Crystal, Space group, System, Method, Remark, Result
low quartz (SiO2), -, "zirconium substituting for silicon next to a lithium interstitial, charge 0, spin 1/2, about C2 symmetry, nucleus: Zr with 4 O at 1.95 to 2.08 Å, part of the defect and with the most spin", HSE, "hardly checked against measurements for such a metal; the orbital term is left out, and may be large; the isotropic part lacks core polarization", ⁹¹Zr anisotropic hyperfine coupling constant b (A∥ = a + 2b) 14.8 MHz
the reaction Si3H8* → SiH3SiHSiH3* + H* on Ni/Si-terminated NiSi(111) precovered with 6.9 Cl per nm², -, 1.16 nm² cell, harmonic transition-state theory on r²SCAN+rVV10//rev-vdW-DF2, "the same calculation in rev-vdW-DF2 missed its lab check on clean surfaces' barriers; the layer rearranges into a higher form than its reference, and a lower one may exist; no saddle was found on the path", "log₁₀(k_−1/s⁻¹), reverse step, per site with θ = 1 for each reacting adsorbate, T = 300 °C 3.7"
non-crystalline In–Ga–Zn oxide with [In]:[Ga]:[Zn] = 1:1:2, -, "O atom (neighbours Zn at 1.95 Å (which has 4 O), Ga at 1.98 Å (5 O), Zn at 2.08 Å (4 O), In at 2.48 Å (6 O)), quenched sample no. 6, free of defects, convolved with a 1 eV broadening function, energies calibrated on the observed peak of ZnO", LAK with a full core hole on r²SCAN geometries, such values missed their lab check; a learned potential made the glass, "O K-edge onset energy (σ = 0.25 Mb) 531.80 eV; absorption-weighted mean photon energy ⟨E⟩ at the O K edge from 528 to 548 eV 538.28 eV; E_peak (O K-edge XAS, peak 1 of 2) 533.7 eV; absorption peak position E_peak at the O K edge (peak 2 of 2) 545.3 eV"
clean Ru(0001), -, "band of the symmetric Si-C stretch of CH3 bonded to Ru and Si (one mode per cell) at the reacting site after the step SiHMe3 → SiMe3* + H*, in-plane cell area of 1.0 nm²", rev-vdW-DF2, the product may have lower forms, mean bond length ⟨r⟩ of the stretching bonds 1.934 Å
sixfold-coordinated site on ScF3(100), -, "reaction ScBr* + 2 F* → Sc vacancy + ScF2Br(g) at a top Sc atom (originally bonded to 6 F), surface area of 1.62 nm² per cell", RPBE//r²SCAN+rVV10, not checked against measurements; includes a rearrangement of the surface; the vacancy's form may be peculiar to r2SCAN+rVV10, E_des of the etch product 4.02 eV
diamond cubic Si, "Fd-3m, no. 227", "substitutional silver dopant, charge +1, spin 1, about Cs symmetry, nucleus: Si with 4 Si at 2.35 to 2.36 Å, 6.79 Å from the atom with the most spin, mean of 5 alike", HSE, the ground state is unsure; the isotropic part lacks core polarization, weakest principal silicon-29 hyperfine coupling -6.07 MHz; ²⁹Si hyperfine parameter A2 (principal values ordered by magnitude) -6.33 MHz; ²⁹Si A-tensor eigenvalue of greatest magnitude -13.0 MHz
antipolar Pbca HfO2 (211) slab in vacuum (5 cation layers), -, "4 O replaced with 4 NH per face per 89 Å² surface unit cell, indices based on a 10.0 × 5.2 × 5.0 Å unit cell", r²SCAN+rVV10, not checked against measurements, "relative change in interlayer spacing from the bulk value for cation layers 1 and 2 (layer 1 at the surface, mean of the two faces) -0.3 %; relative change in interlayer spacing from the bulk value for cation layers 2 and 3 (layer 1 at the surface, mean of the two faces) 0.2 %"
clean Rh(111), -, "band of the rock of CH3 bonded to O (2 modes per cell) at the reacting site before the step OMe* → O* + CH3* (earlier: OMe is adsorbed alone), in-plane cell area of 1.0 nm²", rev-vdW-DF2, not checked against measurements, "integrated IR absorption intensity per cell, polarised along the surface normal 0.0 km/mol"